Ti3Sr2BaO9 in P-3m1 by MACE-MPA-0 (machine-learned potential) -> heat of formation -3.27 eV atom⁻¹